{"compound": "rhombohedral Sc2SeTe2", "space_group": "#166", "system": "isolated sheet, 2 ML", "method": "DFT (LDA)", "cleavage energy [J/m2]": 0.3}
{"compound": "trigonal TaMoN2", "space_group": "#156", "system": "neutral Mo vacancy (VMo) (site 1 of 2), 32 atoms per supercell, pure elements as reference", "method": "DFT-r2SCAN", "formation energy [eV]": 1.2}
{"compound": "MgZn2O3", "space_group": "Imm2", "method": "DFT-PBE", "heat of formation [eV/atom]": -1.8}
{"compound": "orthorhombic WTa3O8", "space_group": "#65", "method": "DFT-PBE", "V/N [Å3/atom]": 12}
{"compound": "rhombohedral GeCrTe3", "space_group": "#148", "system": "isolated sheet, 1L", "method": "r²SCAN+D3(BJ)", "heat of formation [eV/atom]": -0.2}
{"compound": "Cu2ZnSnSe4", "space_group": "I-42m", "system": "Ga substituting for Sn, 1 in 4", "method": "PET-OMat-S (machine-learned potential)", "substitutional energy [eV]": -0.6}
{"compound": "hexagonal vanadium diboride", "system": "(11-20) surface plane, 7.5 Å thick film", "method": "DFT-PBEsol", "N(E) within ~0.2 eV of E_F [states/eV per atom]": 0.356}
{"compound": "C54 TiSi2", "space_group": "Fddd", "method": "DFT (LDA)", "N(E) within ~0.2 eV of E_F [states/eV per atom]": 0.372}
{"compound": "rhombohedral ordered AlP0.75As0.25", "space_group": "#160", "system": "(11-20) surface plane, 5.9 Å thick film", "method": "DFT-PBE", "γ_surf [J/m2]": 0.9}
{"compound": "Sr2VO4", "system": "(001) thin film, approximately 13 Å thick, with Pb on the outermost Sr sites", "method": "DFT (LDA)", "N(E) within ~0.2 eV of E_F [states/eV per atom]": 0.401, "spin polarisation near the Fermi level [%]": 81.92, "highest spin moment of any atom [μ_B]": 0.545}
{"compound": "cubic Ti3Ag", "space_group": "#221", "system": "(111) surface plane, 4.7 Å thick film", "method": "DFT-PBEsol", "γ_surf [J/m2]": 1.9}
{"compound": "orthorhombic thallium lead iodide (TlPbI3)", "space_group": "#63", "system": "(110) surface plane, 8.7 Å thick film", "method": "HSE03", "ionization potential [eV]": 6.4}